First-principles data

A (110)-oriented surface of Mg-Ga compound MgGa$_{5}$ (#12) (3.7 Å thick) was studied in PBEsol, where its mean distance to the nearest neighbour equals 2.633 Å, its distance between the film's outermost nuclei equals 2.535 Å and its shortest distance between two atoms equals 2.588 Å.